B2NP in Cmm2, at a pressure of 3 GPa by PBE+D3(BJ) → largest P–ligand distance in the first coordination shell 1.848 angstrom, relative change in volume ΔV/V_0 -7.866 %
BiP6 in C2/m, ε_[001] = +0.5%, uniaxial by GGA-PBEsol → largest P–ligand distance in the first coordination shell 2.890 angstrom, mean transverse strain ε_trans -0.079 %
Ge2NPO in Cc, (001)-plane biaxial strain: +2.4% by GGA-PBEsol → largest P–ligand distance in the first coordination shell 2.317 angstrom, ε_zz (z normal to the (001) plane) -0.417 %
Nb2AsP in Imm2, (001)-plane biaxial strain: -0.75% by GGA-PBEsol → largest P–ligand distance in the first coordination shell 2.536 angstrom, ε_zz (z normal to the (001) plane) 0.768 %
GaAl5N3P3 in Cm, (001)-plane biaxial strain: -0.5% by GGA-PBEsol → largest P–ligand distance in the first coordination shell 2.451 angstrom, ε_zz (z normal to the (001) plane) 0.412 %
tungsten diphosphide (WP2) in C2/m, ε_[010] = +3%, uniaxial by GGA-PBEsol → largest P–ligand distance in the first coordination shell 2.761 angstrom, mean transverse strain ε_trans -0.524 %
InGa2AlP4 in Cm, (010)-plane biaxial strain: -1% by GGA-PBE → largest P–ligand distance in the first coordination shell 2.547 angstrom, ε_zz (z normal to the (010) plane) 0.600 %
GaAl5P3Sb3 in Cm, ε_[010] = +1%, uniaxial by DFT-LDA → largest P–ligand distance in the first coordination shell 2.464 angstrom, mean transverse strain ε_trans -0.249 %
In5Al2PAs6 in Imm2, (001)-plane biaxial strain: -0.5% by GGA-PBEsol → largest P–ligand distance in the first coordination shell 2.553 angstrom, ε_zz (z normal to the (001) plane) 0.552 %
ferroelectric CDP, (001)-plane biaxial strain: -1.6% by GGA-PBEsol → largest P–ligand distance in the first coordination shell 1.570 angstrom, ε_zz (z normal to the (001) plane) 1.496 %
WMo4As4P in Cm, +2.4% biaxial strain in the (001) plane by GGA-PBEsol → largest P–ligand distance in the first coordination shell 2.521 angstrom, ε_zz (z normal to the (001) plane) -1.725 %
TaNb2P3 in Fdd2, (001)-plane biaxial strain: +1.5% by GGA-PBEsol → largest P–ligand distance in the first coordination shell 2.548 angstrom, ε_zz (z normal to the (001) plane) -1.370 %
zirconium diphosphide (ZrP2) in Pnma, ε_[010] = -1%, uniaxial by GGA-PBEsol → largest P–ligand distance in the first coordination shell 2.791 angstrom, mean transverse strain ε_trans 0.238 %
Cd2Zr2P3Cl3 in C2/m, ε_[001] = +2%, uniaxial by PBE+D3(BJ) → largest P–ligand distance in the first coordination shell 2.700 angstrom, mean transverse strain ε_trans -0.866 %
Ga6N5P in Cm, +4.5% uniaxial strain along [010] by GGA-PBEsol → largest P–ligand distance in the first coordination shell 2.269 angstrom, mean transverse strain ε_trans -1.092 %
Nb4AsP3 in Pmm2, ε_[010] = -1.5%, uniaxial by GGA-PBEsol → largest P–ligand distance in the first coordination shell 2.530 angstrom, mean transverse strain ε_trans 0.522 %
Ga6P3As2Sb in Cm, (010)-plane biaxial strain: -1% by GGA-PBEsol → largest P–ligand distance in the first coordination shell 2.406 angstrom, ε_zz (z normal to the (010) plane) 0.578 %
In2Al3P5 in Imm2 by GGA-PBEsol → largest P–ligand distance in the first coordination shell 2.541 angstrom
InGa5PAs5 in Cm, +3% biaxial strain in the (010) plane by GGA-PBE → largest P–ligand distance in the first coordination shell 2.616 angstrom, ε_zz (z normal to the (010) plane) -1.354 %
Au2SiP2 in Cmcm, at 4.5 GPa by r2SCAN meta-GGA → largest P–ligand distance in the first coordination shell 2.297 angstrom, relative change in volume ΔV/V_0 -4.390 %
Li2PNO2 in Cmc21 by GGA-PBEsol → largest P–ligand distance in the first coordination shell 1.637 angstrom
Ga8P3As5 in P2, ε_[100] = -0.75%, uniaxial by r2SCAN meta-GGA → largest P–ligand distance in the first coordination shell 2.381 angstrom, mean transverse strain ε_trans 0.164 %
LiPS3 in C2/m, ε_[010] = +1%, uniaxial by GGA-PBE → largest P–ligand distance in the first coordination shell 2.157 angstrom, mean transverse strain ε_trans -0.283 %
Ni2PAs in Amm2, (001)-plane biaxial strain: -1% by GGA-PBEsol → largest P–ligand distance in the first coordination shell 2.364 angstrom, ε_zz (z normal to the (001) plane) 1.136 %